Crystal  Space group  Case  Method  Result
HfTiVSe6  No. 8  +1.5% uniaxial strain along [010]  rev-vdW-DF2  density of states within about 0.2 eV of the Fermi level 0.554 states/eV per atom; spin polarisation near the Fermi level 69.61 %; largest spin moment on one atom 1.145 μB; energy relative to the unstrained cell 1.401 meV/atom; uniaxial stress, positive in tension 1.393 GPa
Ti3MnPd4  No. 123  -2.4% biaxial strain in the (001) plane, other dimensions held  SG4  density of states within about 0.2 eV of the Fermi level 0.603 states/eV per atom; energy relative to the unstrained cell 22.35 meV/atom; mean in-plane stress, positive in tension -10.78 GPa